First-principles data

The etch step CH3F(g) → CH3 (on 1 As) + F (on 1 Ga) (CH3F breaking its C-F bond) on bare In0.5Ga0.5As(110) (1.46 nm² cell) was studied in r²SCAN+rVV10 (remark: the alloy is an ordered stand-in; charges from the smooth valence density), where its AIM atomic charge of the reacting Ga at the TS geometry equals 0.91 e, its AIM atomic charge of the reacting C at the TS geometry equals 0.11 e and its AIM atomic charge of the reacting F at the TS geometry equals -0.66 e.
The reaction H2O(g) → OH* + H* (dissociative adsorption; OH goes to the Ga atom and H to the P atom) at the two atoms of one dimer (bare Ga and bare P) on clean GaP(001) (2×4) surface reconstructed with mixed dimers (2.36 nm² surface cell) was studied in r²SCAN+rVV10 (remark: charges from the smooth valence density), where its net charge on the reacting Ga atom from Bader analysis of the transition state equals 0.69 e, its net charge on the reacting P atom from Bader analysis of the transition state equals -0.73 e, its net charge on the reacting O atom from Bader analysis of the transition state equals -1.20 e and its net charge on the reacting H atom from Bader analysis of the transition state equals 0.24 e.
Within r²SCAN+rVV10, the reaction O-GaEt2* + H2O → O-GaEt(OH)* + C2H6 (co-reactant's ligand exchange; following O-H* + GaEt3 → O-GaEt2* + C2H6; the grafted Ga is bonded to one O and one OH of the surface) on hydroxylated Al2O3(0001) of the α phase, with 15.3 bridging OH groups per nm² (1.37 nm² surface cell) (remark: charges from the smooth valence density) is found to have a net charge on the reacting Ga atom from Bader analysis of the transition state of 1.60 e, a net charge on the reacting C atom from Bader analysis of the transition state of -0.41 e, a net charge on the reacting O atom from Bader analysis of the transition state of -1.28 e and a net charge on the reacting H atom from Bader analysis of the transition state of 0.43 e.
Within r²SCAN+rVV10, the reaction CH3* + H* → CH4(g) (recombinative desorption) at two top atoms that face each other across a trough (Ga-CH3 and As-H) on GaAs (110) surface, otherwise clean (surface cell area 1.35 nm²) is found to have a qB(reacting Ga, TS) of 0.83 e, a qB(reacting As, TS) of -0.62 e, a qB(reacting H, TS) of 0.14 e and a qB(reacting C, TS) of -0.46 e.